1. O vacancy with added S near the amorphous SiO₂/amorphous InGaZnO₄ interface, depth in a-InGaZnO₄ = 0.8 Å, relative to interface 1: HSE (remark: one site in one model; the passivant doesn't stay bonded at the defect; its depth differs with its charge; this method missed its lab check) a_iso (33S, atom with the most spin, q = +5) 41.5 MHz